Hf5Si [R32] | LDA+SOC | density of electronic states g(E) within roughly 0.2 eV on either side of the Fermi level 0.741 states/eV per atom